DFT results

Q: What does HISS give for a (010)-oriented surface of magnesium zinc sulfide (MgZnS2) (Pnma) (slab thickness = 7.3 Å) (remark: doubtful: the cells may differ in a second way, such as a distortion that only some of them made, so their differences needn't come from the stated change)?
A: The ionization energy is 7.28 eV.

Q: What does PBEsol give for the (11-20) surface of Ga2NAs (R3m) (5.4 Å film)?
A: The ionization energy is 4.95 eV.

Q: What does HISS+SOC give for a (010)-oriented surface of yttrium disulfide (C2/m) (slab thickness = 4.3 Å)?
A: The ionization energy is 6.39 eV.

Task: estimate the PBEsol result for the (11-20) surface of HgZn3S3Te (P3m1) (8.0 Å film).
Answer: ionization energy 5.49 eV

Task: estimate the HSE06 result for a (100)-oriented surface of Ba2Ca2SbBiS (I4mm) (slab thickness = 10.4 Å).
Answer: ionization energy 3.11 eV

Q: What does r²SCAN+D4 give for a (100)-oriented surface of cadmium zinc telluride (Cd2ZnTe3) (C2) (slab thickness = 6.7 Å)?
A: The ionization energy is 5.49 eV.

Task: estimate the r²SCAN+D3(BJ) result for a (10-10)-oriented surface of Li-Ba-Bi compound Li4BaBi2 (R-3m) (slab thickness = 5.6 Å) (remark: doubtful: the cells may differ in a second way, such as a distortion that only some of them made, so their differences needn't come from the stated change).
Answer: ionization energy 3.12 eV

Task: estimate the HISS result for a 2D sheet of Te2As2S (P-1) (N = 2 layers).
Answer: ionization energy 5.72 eV

Q: What does r²SCAN+rVV10 give for a 2D sheet of Mo2SSe2Te (Cm) (N = 2 layers) (remark: doubtful)?
A: The ionization energy is 5.45 eV.

Q: What does PBEsol give for a (010)-oriented surface of ScAuSnS2Se (Cmcm) (slab thickness = 14.0 Å)?
A: The ionization energy is 4.87 eV.

Task: estimate the HSE06 result for a sheet of Pt2Se3Te (P2/m) (1 layer) (remark: doubtful: this k-mesh is coarse for a metal).
Answer: ionization energy 5.59 eV

Task: estimate the r2SCAN result for a (010)-oriented surface of Ga4N3As (Cm) (slab thickness = 6.7 Å).
Answer: ionization energy 5.41 eV

Q: What does vdW-DF3-opt2 give for a (010)-oriented surface of YTaN2O (Pmc2_1) (slab thickness = 12.2 Å)?
A: The ionization energy is 5.32 eV.

Q: What does PBEsol give for the (11-20) surface of MgTi3O6 (R-3) (5.2 Å film)?
A: The ionization energy is 4.02 eV.

Task: estimate the optB86b-vdW result for a (100)-oriented surface of Pb2Sn2SeTe3 (C2/m) (slab thickness = 21.8 Å).
Answer: ionization energy 4.83 eV

Q: What does r²SCAN+rVV10 give for a 2D sheet of molybdenum dichloride dioxide (Pmc2_1) (1L)?
A: The ionization energy is 8.43 eV.

Task: estimate the PBEsol result for the (11-20) surface of In4P3As (R3m) (6.3 Å film).
Answer: ionization energy 5.14 eV

Q: What does HSE06 give for the (100) surface of AlB5N6 (C2) (7.9 Å film)?
A: The ionization energy is 7.70 eV.

Task: estimate the LAK result for a (101)-oriented surface of Mg2GeSe4 (I-42m) (slab thickness = 15.7 Å).
Answer: ionization energy 6.44 eV

Task: estimate the HSE12s result for a (110)-oriented surface of radium thallium tantalum oxide (Ra2TlTaO6) (Fm-3m) (slab thickness = 12.0 Å).
Answer: ionization energy 6.64 eV

Task: estimate the r2SCAN result for a (110)-oriented surface of Ag2CdGeSe2Te2 (Fmm2) (slab thickness = 15.3 Å).
Answer: ionization energy 5.39 eV

Task: estimate the optPBE-vdW result for a (100)-oriented surface of tin telluride (SnTe5) (P2/m) (slab thickness = 5.5 Å).
Answer: ionization energy 5.72 eV

Task: estimate the mBEEF result for a (110)-oriented surface of yttrium molybdenum nitride (YMoN3) (P2_1/m) (slab thickness = 6.0 Å).
Answer: ionization energy 5.78 eV

Q: What does vdW-DF2 give for a (010)-oriented surface of Tl5Cl3Br2 (C2/m) (slab thickness = 4.4 Å)?
A: The ionization energy is 5.94 eV.

Task: estimate the SCAN+rVV10 result for a 2D sheet of ScSb5Se6Te3 (remark: doubtful).
Answer: ionization energy 4.93 eV

Task: estimate the HSE06 result for a (010)-oriented surface of Al3BNP3 (Cm) (slab thickness = 5.2 Å).
Answer: ionization energy 5.61 eV

Task: estimate the LDA result for a (110)-oriented surface of potassium hafnium oxide (KHfO3) (C2/c) (slab thickness = 7.7 Å).
Answer: ionization energy 4.41 eV

Task: estimate the HSEsol result for the (110) surface of BaPdS2 (Cmcm) (11.3 Å film).
Answer: ionization energy 4.24 eV

Q: What does HSE06 give for the (110) surface of Ag2HgGeSe2Te2 (Fmm2) (9.2 Å film)?
A: The ionization energy is 5.63 eV.

Q: What does LDA give for a (110)-oriented surface of magnesium sulfate (I4_1/amd) (slab thickness = 11.6 Å)?
A: The ionization energy is 8.27 eV.

Task: estimate the vdW-DF-cx result for a (110)-oriented surface of Ba-Ca-Hg-Bi compound BaCaHgBi2 (Cmc2_1) (slab thickness = 9.4 Å).
Answer: ionization energy 4.09 eV

Q: What does SCAN+rVV10 give for the (11-20) surface of CaBi2O6 (P-31m) (5.5 Å film)?
A: The ionization energy is 7.55 eV.